With r²SCAN-D4//ωB97X-D3(BJ), we obtain for the gas-phase dissociative electron attachment e⁻ + Ta(NtBu)(NEtMe)2 → Ta(NEtMe)2 + NtBu⁻ (remark: not checked against measurements) an Eth (thermochemical, 0 K) of 5.56 eV.
With B2GP-PLYP-D3(BJ)//ωB97X-D3(BJ), we obtain for the gas-phase ion-pair formation e⁻ + Al(iPr)Cl → AlCl⁻ + iPr⁺ + e⁻ (remark: not checked against measurements) an Eth (thermochemical, 0 K) of 8.30 eV.